Simulation summary

Formula	Case	Method	Theoretical band-gap energy [eV]
Heusler CuNi2Sn	-0.75% uniaxial strain along [001]	GGA-PBEsol	0.0